Q: What does MS0 give for Cr1 P8 Ti1 [C2] (remark: doubtful)?
A: The alloy formation enthalpy from the C2/c parent compounds CrP₄ and TiP₄ is -12.68 meV per atom.